At the HISS level, a neutral selenium interstitial in NbMo$_3$Se$_6$Te$_2$ (P3m1, No. 156) (36-site supercell) shows a density of states within about 0.4 eV of the Fermi energy of 0.190 states/eV per atom.
At the BEEF-vdW level, the (100) surface of SrMgAgSn$_2$ (I-4m2, No. 119) (slab thickness = 6.9 Å) shows a density of states within about 0.2 eV of the Fermi energy of 0.456 states/eV per atom.
According to revTPSS, MoPd$_8$ (I4/mmm, No. 139) has a density of states within about 0.4 eV of the Fermi energy of 0.959 states/eV per atom.
According to vdW-DF2, the (010) surface of Ca$_2$Zn$_3$Ge (Pmc2$_1$, No. 26) (slab thickness = 7.7 Å) has an electron work function of 3.21 eV.
According to GGA-PBEsol, a neutral strontium interstitial in SrHfCu$_4$Al$_2$ (P-6m2, No. 187) (32-site supercell) has a density of states within about 0.4 eV of the Fermi energy of 0.435 states/eV per atom.
According to GGA-PBEsol, Cu$_2$Al$_2$SeTe$_3$ (C2, No. 5) has a heat of formation of -0.36 eV atom⁻¹.
According to MS1, Co$_5$NiAl$_6$ (P2/m, No. 10) has a density of states within about 0.4 eV of the Fermi energy of 0.495 states/eV per atom.
At the WC level, the (001) surface of Nb2Mo (I4/mmm) (4.9 Å film) shows a density of states within about 0.2 eV of the Fermi energy of 0.841 states/eV per atom.